First-principles data

Ba3SrMg8 (P3m1), Ca substituting for Ba (next to 3 Ba, 12 Mg and 1 Sr), 1 in 9 by r2SCAN → cell length a 6.575 Å, length of lattice vector c 10.52 Å, average distance from the dopant site to its 16 nearest neighbors 3.827 Å, relative change in volume per atom -1.450 %